Computed values

Task: estimate the DFT-r2SCAN result for the 197Au Mössbauer spectrum of NiAuZn6 (C2/m).
Answer: quadrupole splitting (Au) 0.92 mm/s, field gradient Vzz (Au) 7.78 ×10²¹ V/m² and field gradient's asymmetry (Au) 0.86

Q: What does DFT-r2SCAN give for iridium-193 Mössbauer spectra of Ir2Na2PtS6 (No. 12)?
A: The quadrupole splitting (Ir) is 1.71 mm/s, the field gradient Vzz (Ir) is 11.0 ×10²¹ V/m² and the field gradient's asymmetry (Ir) is 0.20.

Q: What does DFT-r2SCAN give for the 197Au Mössbauer spectrum of La2Ni3AuSn4 (P-4m2)?
A: The quadrupole splitting (Au) is -0.67 mm/s, the field gradient Vzz (Au) is -6.36 ×10²¹ V/m² and the field gradient's asymmetry (Au) is 0.00.

Task: estimate the DFT-r2SCAN result for gold-197 Mössbauer spectra of AuGe3La4 (No. 25).
Answer: quadrupole splitting (Au) 3.43 mm/s, field gradient Vzz (Au) 30.8 ×10²¹ V/m² and field gradient's asymmetry (Au) 0.54

Task: estimate the DFT-r2SCAN result for gold-197 Mössbauer spectra of AuZn2 (No. 62).
Answer: quadrupole splitting (Au) 0.88 mm/s, field gradient Vzz (Au) 8.24 ×10²¹ V/m² and field gradient's asymmetry (Au) 0.16

Q: What does DFT-r2SCAN give for gold-197 Mössbauer spectra of As2Au (No. 205)?
A: The quadrupole splitting (Au) is -0.02 mm/s.

Task: estimate the DFT-r2SCAN result for iridium-193 Mössbauer spectra of Ca2In3Ir (No. 194).
Answer: quadrupole splitting (Ir) -0.61 mm/s, field gradient Vzz (Ir) -3.94 ×10²¹ V/m² and field gradient's asymmetry (Ir) 0.00

Task: estimate the DFT-r2SCAN result for the 197Au Mössbauer spectrum of BaAu4Ga4 (P42/nmc).
Answer: quadrupole splitting (Au) -1.11 mm/s, field gradient Vzz (Au) -10.4 ×10²¹ V/m² and field gradient's asymmetry (Au) 0.20

Task: estimate the r²SCAN+rVV10 result for gold-197 Mössbauer spectra of AuGaTe4 (No. 12).
Answer: quadrupole splitting (Au) -2.06 mm/s, field gradient Vzz (Au) -19.3 ×10²¹ V/m² and field gradient's asymmetry (Au) 0.19

Task: estimate the DFT-r2SCAN result for gold-197 Mössbauer spectra of AuMo4Nb5 (No. 123).
Answer: quadrupole splitting (Au) -1.37 mm/s, field gradient Vzz (Au) -12.9 ×10²¹ V/m² and field gradient's asymmetry (Au) 0.00

Task: estimate the DFT-r2SCAN result for gold-197 Mössbauer spectra of AuInPtRh (No. 47).
Answer: quadrupole splitting (Au) -1.06 mm/s, field gradient Vzz (Au) -10.0 ×10²¹ V/m² and field gradient's asymmetry (Au) 0.06

Q: What does DFT-r2SCAN give for iridium-193 Mössbauer spectra of H5IrNa2 (No. 62)?
A: The quadrupole splitting (Ir) is -4.54 mm/s, the field gradient Vzz (Ir) is -29.4 ×10²¹ V/m² and the field gradient's asymmetry (Ir) is 0.06.